Compound  Space group  Case  Theory  Result
ordered InP₀.₂As₀.₈  Imm2  -  MACE-MPA-0 (machine-learned potential)  bulk modulus B 56 GPa
Nb2SbO7F  Cmmm  +1.5% biaxial strain in the (001) plane  SevenNet-l3i5 (machine-learned potential)  E_strain 8.420 meV per atom; avg. in-plane stress (+ = tension) 6.852 GPa
cadmium metagermanate  R-3c  external pressure of 20 GPa  DFT (PBEsol)  lowest q = 0 optical phonon frequency ν_opt (minus sign if imaginary) 96.38 1/cm; average electronic part of the relative permittivity 4.706; zero-frequency electronic refractive index (directional average) 2.169
NiCu₆  C2/m  under uniaxial strain of +1.5% in the [010] direction  r²SCAN+rVV10  mean atomic volume 11.2 Å³/atom